At the vdW-DF-cx level, CaHfO3 (space group R-3, No. 148) shows a relative energy vs. the Imma polymorph of 20.28 meV/atom.